Calculated properties

Task: estimate the PBEsol, quasi-harmonic to first order result for Li2Ti3CuBi3 [P6_3/mcm, hexagonal].
Answer: PBEsol coefficient of linear thermal expansion (CLTE) at 300 K, averaged over the three axes 16.3 ppm/K, average linear thermal expansion coefficient from 300 to 1000 K calculated with PBEsol 17.2 ppm/K, PBEsol Grüneisen parameter γ at 300 K 1.72 and (∂P/∂T)_V at 300 K from PBEsol 3.60 MPa/K

Q: What does PBEsol, quasi-harmonic to first order give for Hf3Mo2Ga3H [P6_3/mcm, hexagonal]?
A: The PBEsol coefficient of linear thermal expansion (CLTE) at 300 K, averaged over the three axes is 9.8 ppm/K, the average linear thermal expansion coefficient from 300 to 1000 K calculated with PBEsol is 10.7 ppm/K, the PBEsol Grüneisen parameter γ at 300 K is 1.96 and the (∂P/∂T)_V at 300 K from PBEsol is 4.88 MPa/K.

Q: What does PBEsol, quasi-harmonic to first order give for Li4ZnP2 [R-3m]?
A: The PBEsol coefficient of linear thermal expansion (CLTE) at 300 K, averaged over the three axes is 29.7 ppm/K, the PBEsol Grüneisen parameter γ at 300 K is 1.80 and the (∂P/∂T)_V at 300 K from PBEsol is 4.44 MPa/K.

Q: What does PBEsol, quasi-harmonic to first order give for MoZn9 [P-3m1, trigonal]?
A: The PBEsol coefficient of linear thermal expansion (CLTE) at 300 K, averaged over the three axes is 17.8 ppm/K, the average linear thermal expansion coefficient from 300 to 1000 K calculated with PBEsol is 18.4 ppm/K, the PBEsol Grüneisen parameter γ at 300 K is 2.07 and the (∂P/∂T)_V at 300 K from PBEsol is 5.87 MPa/K.

Task: estimate the PBEsol, quasi-harmonic to first order result for Li2CaIn [Fm-3m].
Answer: PBEsol coefficient of linear thermal expansion (CLTE) at 300 K, averaged over the three axes 30.1 ppm/K, PBEsol Grüneisen parameter γ at 300 K 1.46 and (∂P/∂T)_V at 300 K from PBEsol 2.61 MPa/K

Q: What does PBEsol, quasi-harmonic to first order give for fergusonite SmNbO4?
A: The PBEsol coefficient of linear thermal expansion (CLTE) at 300 K, averaged over the three axes is 10.0 ppm/K, the average linear thermal expansion coefficient from 300 to 1000 K calculated with PBEsol is 11.1 ppm/K, the PBEsol Grüneisen parameter γ at 300 K is 1.66 and the (∂P/∂T)_V at 300 K from PBEsol is 4.16 MPa/K.

Q: What does PBEsol, quasi-harmonic to first order give for Mg2Pd2In [P4/mbm, tetragonal]?
A: The PBEsol coefficient of linear thermal expansion (CLTE) at 300 K, averaged over the three axes is 16.8 ppm/K, the average linear thermal expansion coefficient from 300 to 1000 K calculated with PBEsol is 17.4 ppm/K and the PBEsol Grüneisen parameter γ at 300 K is 1.77.

Task: estimate the PBEsol, quasi-harmonic to first order result for MgRuB [Fddd, orthorhombic].
Answer: PBEsol coefficient of linear thermal expansion (CLTE) at 300 K, averaged over the three axes 6.5 ppm/K, average linear thermal expansion coefficient from 300 to 1000 K calculated with PBEsol 7.8 ppm/K, PBEsol Grüneisen parameter γ at 300 K 1.23 and (∂P/∂T)_V at 300 K from PBEsol 3.21 MPa/K

Q: What does PBEsol, quasi-harmonic to first order give for Fe4ZnB4 [Immm, orthorhombic]?
A: The PBEsol coefficient of linear thermal expansion (CLTE) at 300 K, averaged over the three axes is 8.5 ppm/K, the average linear thermal expansion coefficient from 300 to 1000 K calculated with PBEsol is 10.0 ppm/K, the PBEsol Grüneisen parameter γ at 300 K is 1.54 and the (∂P/∂T)_V at 300 K from PBEsol is 5.73 MPa/K.

Q: What does PBEsol, quasi-harmonic to first order give for MgPd6BBi [F-43m, cubic]?
A: The PBEsol coefficient of linear thermal expansion (CLTE) at 300 K, averaged over the three axes is 12.7 ppm/K, the average linear thermal expansion coefficient from 300 to 1000 K calculated with PBEsol is 13.4 ppm/K, the PBEsol Grüneisen parameter γ at 300 K is 2.25 and the (∂P/∂T)_V at 300 K from PBEsol is 5.74 MPa/K.

Task: estimate the PBEsol, quasi-harmonic to first order result for ErMg3 [Fm-3m, cubic].
Answer: PBEsol coefficient of linear thermal expansion (CLTE) at 300 K, averaged over the three axes 18.9 ppm/K, PBEsol Grüneisen parameter γ at 300 K 1.42 and (∂P/∂T)_V at 300 K from PBEsol 2.37 MPa/K

Task: estimate the PBEsol, quasi-harmonic to first order result for PmInTe2 [R-3m, rhombohedral].
Answer: PBEsol coefficient of linear thermal expansion (CLTE) at 300 K, averaged over the three axes 20.3 ppm/K and PBEsol Grüneisen parameter γ at 300 K 1.51

Task: estimate the PBEsol, quasi-harmonic to first order result for LiHf2TiN4 [I-4m2].
Answer: PBEsol coefficient of linear thermal expansion (CLTE) at 300 K, averaged over the three axes 9.1 ppm/K, average linear thermal expansion coefficient from 300 to 1000 K calculated with PBEsol 10.5 ppm/K and PBEsol Grüneisen parameter γ at 300 K 2.07

Q: What does PBEsol, quasi-harmonic to first order give for PrW4C4 [I4/m]?
A: The PBEsol coefficient of linear thermal expansion (CLTE) at 300 K, averaged over the three axes is 4.2 ppm/K, the average linear thermal expansion coefficient from 300 to 1000 K calculated with PBEsol is 5.1 ppm/K, the PBEsol Grüneisen parameter γ at 300 K is 1.17 and the (∂P/∂T)_V at 300 K from PBEsol is 2.93 MPa/K.

Task: estimate the PBEsol, quasi-harmonic to first order result for Zr3Nb2Si3C [P6_3/mcm, hexagonal].
Answer: PBEsol coefficient of linear thermal expansion (CLTE) at 300 K, averaged over the three axes 6.3 ppm/K, average linear thermal expansion coefficient from 300 to 1000 K calculated with PBEsol 7.0 ppm/K, PBEsol Grüneisen parameter γ at 300 K 1.50 and (∂P/∂T)_V at 300 K from PBEsol 3.40 MPa/K

Q: What does PBEsol, quasi-harmonic to first order give for BeB2C2 [Pbcm]?
A: The PBEsol coefficient of linear thermal expansion (CLTE) at 300 K, averaged over the three axes is 3.8 ppm/K, the average linear thermal expansion coefficient from 300 to 1000 K calculated with PBEsol is 6.3 ppm/K, the PBEsol Grüneisen parameter γ at 300 K is 0.67 and the (∂P/∂T)_V at 300 K from PBEsol is 1.63 MPa/K.

Task: estimate the PBEsol, quasi-harmonic to first order result for HoPd4Ge3 [P4/mmm, tetragonal].
Answer: PBEsol coefficient of linear thermal expansion (CLTE) at 300 K, averaged over the three axes 13.2 ppm/K, average linear thermal expansion coefficient from 300 to 1000 K calculated with PBEsol 13.7 ppm/K, PBEsol Grüneisen parameter γ at 300 K 2.23 and (∂P/∂T)_V at 300 K from PBEsol 5.24 MPa/K

Q: What does PBEsol, quasi-harmonic to first order give for MgAl2S4 [I-42m, tetragonal]?
A: The PBEsol coefficient of linear thermal expansion (CLTE) at 300 K, averaged over the three axes is 6.1 ppm/K, the average linear thermal expansion coefficient from 300 to 1000 K calculated with PBEsol is 7.1 ppm/K and the PBEsol Grüneisen parameter γ at 300 K is 0.46.

Q: What does PBEsol, quasi-harmonic to first order give for half-Heusler TaFeSb [F-43m, cubic]?
A: The PBEsol coefficient of linear thermal expansion (CLTE) at 300 K, averaged over the three axes is 6.3 ppm/K, the average linear thermal expansion coefficient from 300 to 1000 K calculated with PBEsol is 6.7 ppm/K and the PBEsol Grüneisen parameter γ at 300 K is 1.61.

Task: estimate the PBEsol, quasi-harmonic to first order result for Zr2TaCN2 [P-3m1, trigonal].
Answer: PBEsol coefficient of linear thermal expansion (CLTE) at 300 K, averaged over the three axes 7.6 ppm/K, average linear thermal expansion coefficient from 300 to 1000 K calculated with PBEsol 8.7 ppm/K and PBEsol Grüneisen parameter γ at 300 K 2.23

Task: estimate the PBEsol, quasi-harmonic to first order result for InGe3Si6 [I-4m2, tetragonal].
Answer: PBEsol coefficient of linear thermal expansion (CLTE) at 300 K, averaged over the three axes 2.9 ppm/K, average linear thermal expansion coefficient from 300 to 1000 K calculated with PBEsol 3.8 ppm/K and PBEsol Grüneisen parameter γ at 300 K 0.41

Task: estimate the PBEsol, quasi-harmonic to first order result for Gd3Co7Ni2B6 [Cmmm, orthorhombic].
Answer: PBEsol coefficient of linear thermal expansion (CLTE) at 300 K, averaged over the three axes 7.9 ppm/K, average linear thermal expansion coefficient from 300 to 1000 K calculated with PBEsol 9.2 ppm/K, PBEsol Grüneisen parameter γ at 300 K 1.54 and (∂P/∂T)_V at 300 K from PBEsol 5.04 MPa/K

Task: estimate the PBEsol, quasi-harmonic to first order result for anti-Th3P4-type La4Sb3.
Answer: PBEsol coefficient of linear thermal expansion (CLTE) at 300 K, averaged over the three axes 10.9 ppm/K, average linear thermal expansion coefficient from 300 to 1000 K calculated with PBEsol 11.4 ppm/K, PBEsol Grüneisen parameter γ at 300 K 1.45 and (∂P/∂T)_V at 300 K from PBEsol 1.93 MPa/K

Task: estimate the PBEsol, quasi-harmonic to first order result for Cu6P2S [P-3m1].
Answer: PBEsol coefficient of linear thermal expansion (CLTE) at 300 K, averaged over the three axes 20.4 ppm/K, PBEsol Grüneisen parameter γ at 300 K 2.61 and (∂P/∂T)_V at 300 K from PBEsol 7.54 MPa/K